First-principles data

In$_{5}$RhLa (No. 123)
functional: HISS+SOC
density of states within about 0.2 eV of the Fermi level: 0.287 states/eV per atom

LiAuSrSi$_{2}$ (No. 119)
functional: PET-OMAD-S (machine-learned potential)
elastic constant C44: 60.97 GPa
Poisson's ratio (Hill average): 0.219
longitudinal speed of sound in a polycrystal: 4.644 km/s
transverse speed of sound in a polycrystal: 2.785 km/s
elastic Debye temperature: 344.6 K

B19 TiPt (Pmma), -2% biaxial strain in the (001) plane
functional: hybrid DFT (HSE06)
density of states within about 0.2 eV of the Fermi level: 0.656 states/eV per atom
mean Fermi velocity: 4.649 10⁵ m/s
energy relative to the unstrained cell: 18.13 meV/atom
mean in-plane stress, positive in tension: -9.763 GPa

HgMg3STe3 (Amm2)
functional: DFT-PBEsol
density: 4.636 g/cm³
mean distance to the nearest neighbour: 2.627 Å
lattice constant a: 4.460 Å
lattice constant b: 8.921 Å
lattice constant c: 12.40 Å
mean distance from the Mg site to its first shell of neighbours: 2.646 Å

AlCaBa$_{2}$ (No. 99)
functional: hybrid DFT (HSE06)
density of states within about 0.2 eV of the Fermi level: 1.017 states/eV per atom
mean Fermi velocity: 2.761 10⁵ m/s
shear modulus (Hill average): 8.58 GPa
Young's modulus (Hill average): 21.44 GPa
elastic constant C11: 27.37 GPa
elastic constant C12: 6.62 GPa

Ti2Se (P4/nmm), on the lattice of Zr2Se
functional: DFT-PBEsol
density of states within about 0.2 eV of the Fermi level: 0.688 states/eV per atom
Drude plasma energy (mean over directions): 2.443 eV
Drude plasma energy (in the basal plane): 2.927 eV
Drude plasma energy (along c): 0.881 eV
resistivity times mean free path, ρλ (mean over directions): 23.07 10⁻¹⁶ Ω m²
resistivity times mean free path, ρλ (in the basal plane): 16.19 10⁻¹⁶ Ω m²

GaBr2I (P-1)
functional: r²SCAN+D3(BJ)
mean electron mass: 1.06 m_e

Mg4SnGeO8 (F-43m)
functional: hybrid DFT (HSE06)
energy of formation: -2.4 eV/atom

NiRuMo$_{2}$ (No. 65)
functional: hybrid DFT (HSE06)
density of states within about 0.2 eV of the Fermi level: 0.476 states/eV per atom
mean Fermi velocity: 6.125 10⁵ m/s

CrSc$_{2}$N$_{3}$ (No. 139)
functional: r²SCAN+rVV10
remark: not the ground state
density of states within about 0.2 eV of the Fermi level: 0.064 states/eV per atom
spin polarisation near the Fermi level: 73.50 %
largest spin moment on one atom: 2.813 μB

WV$_{2}$HfN$_{4}$ (No. 25)
functional: DFT-PBEsol
volume: 10 Å³/atom

HfTiMoPd (F-43m), on the lattice of HfTiMoCu
functional: hybrid DFT (HSE06)
calculated band gap: 0.0 eV